{"compound": "gaseous W(NMe2)", "system": "name: (dimethylamido)tungsten", "method": "ωB97M-V//ωB97X-D3(BJ)", "electronic energy of the sextet relative to the quartet [eV]": 0.49}
{"compound": "gaseous CoOF⁺", "system": "quartet, cation of: fluorooxocobalt", "method": "r2SCAN-D4//ωB97X-D3(BJ)", "remark": "a ground state's spin is unsure", "electronic energy of the sextet relative to the quartet [eV]": 0.19}
{"compound": "gaseous ReH3⁻", "system": "quartet, anion of: rhenium trihydride", "method": "r2SCAN-D4//ωB97X-D3(BJ)", "remark": "the ion may have a lower form", "electronic energy of the sextet relative to the quartet [eV]": 0.01}
{"compound": "gaseous MoCl2(NCMe)2⁻", "system": "quartet, anion of: bis(acetonitrile)dichloromolybdenum", "method": "r2SCAN-D4//ωB97X-D3(BJ)", "remark": "a ground state's spin is unsure; the ion is at best metastable", "electronic energy of the sextet relative to the quartet [eV]": 0.33}
{"compound": "gaseous FeI2(CO)2⁺", "system": "quartet, rearranged, cation of: dicarbonyldiiodoiron", "method": "PBE0-D3(BJ)//ωB97X-D3(BJ)", "electronic energy of the sextet relative to the quartet [eV]": 0.16}
{"compound": "gaseous Mo(allyl)", "system": "name: (allyl)molybdenum", "method": "PBE0-D3(BJ)//ωB97X-D3(BJ)", "electronic energy of the sextet relative to the quartet [eV]": 0.30}
{"compound": "gaseous FeCp(OH)⁺", "system": "quartet, cation of: (cyclopentadienyl)(hydroxo)iron", "method": "r2SCAN-D4//ωB97X-D3(BJ)", "remark": "a ground state's spin is unsure", "electronic energy of the sextet relative to the quartet [eV]": 0.15, "electronic energy of the doublet relative to the quartet [eV]": 0.10}
{"compound": "gaseous Fe(acac)2⁻", "system": "quartet, anion of: bis(acetylacetonato)iron", "method": "ωB97M-V//ωB97X-D3(BJ)", "remark": "spin-contaminated", "electronic energy of the sextet relative to the quartet [eV]": 0.18}
{"compound": "gaseous RuCl2Br", "system": "name: bromodichlororuthenium", "method": "r2SCAN-D4//ωB97X-D3(BJ)", "electronic energy of the sextet relative to the quartet [eV]": 0.32, "electronic energy of the doublet relative to the quartet [eV]": 0.57}
{"compound": "gaseous NbMe⁻", "system": "quartet, anion of: methylniobium", "method": "PBE0-D3(BJ)//ωB97X-D3(BJ)", "remark": "a ground state's spin is unsure", "electronic energy of the sextet relative to the quartet [eV]": -0.08}
{"compound": "gaseous RuI3", "system": "name: ruthenium triiodide", "method": "B2GP-PLYP-D3(BJ)//ωB97X-D3(BJ)", "electronic energy of the sextet relative to the quartet [eV]": 0.22, "electronic energy of the doublet relative to the quartet [eV]": 0.28}
{"compound": "gaseous RuClBr3⁻", "system": "quartet, anion of: tribromochlororuthenium", "method": "ωB97M-V//ωB97X-D3(BJ)", "remark": "a ground state's spin is unsure", "electronic energy of the sextet relative to the quartet [eV]": 0.10, "electronic energy of the doublet relative to the quartet [eV]": 0.27}